Simulation summary

r2SCAN+rVV10 run on W(110), with half a layer of O in threefold hollows (2×1), MoO2Cl2 adsorbed on a full inhibitor layer of (dimethylamino)trimethylsilane (bound by SiMe3(NMe2) → SiC3H9* + C2H6N*; 1.2 per nm²), 1.70 nm² cell finished: shortest distance from the molecule's Cl to the surface's W = 2.68 Å, shortest distance from the molecule's O to the surface's W = 2.05 Å, height of the precursor's Mo above the undisturbed layer's top heavy atom = -1.2 Å, net Bader charge of the adsorbed molecule = -1.12 e